Simulation summary

When As5Se8 (space group F-43m) is calculated with r2SCAN, the bulk modulus K is 35 GPa.